First-principles data

Within the RPA on the bulk modulus (on r²SCAN's orbitals), Hf₄C₃N (space group R3̄m, no. 166) is found to have a B_RPA of 259 GPa.
CaTh₃N₄ (space group Pm3̄m, no. 221) was studied in r²SCAN+rVV10, at 300 K with vibrations, where its r2SCAN volume at 300 K including vibrational effects equals 16.81 Å^3/atom.